First-principles data

| crystal | system | functional | remark | Fermi-referenced Cl 2p3/2 XPS binding energy calibrated to a single measured peak [eV] |
|---|---|---|---|---|
| bare Mo(110) slab | Cl atom (bonded to 3 Mo of the surface; one of 2 alike) of reacted SiCl2 (split into Si (on Mo) and 2 × Cl (on Mo)), coverage 0.89 per nm² | r2SCAN ΔSCF on r2SCAN+rVV10 geometries | its lab check passed, but had no case like this; other products may be lower | 199.32 |